First-principles data

r²SCAN gives Al substituting for Ni at the Σ5 (310)[001] symmetric tilt grain boundary in fluorite NiSi₂ (Ni-site substitution at the loosest site, GB area per solute 0.92 nm²) (remark: not checked against measurements) an E_seg vs. substitutional solute in bulk NiSi₂ (E_seg < 0: segregation favored) of -1.20 eV.